Crystal & Case & Theory & Density of states within about 0.2 eV of the Fermi level [states/eV per atom] & Mean in-plane stress, positive in tension [GPa] \\
\hline
A15 Zr$_3$Au & +3% equibiaxial strain in (111) & PBEsol & 1.048 & 4.523 \\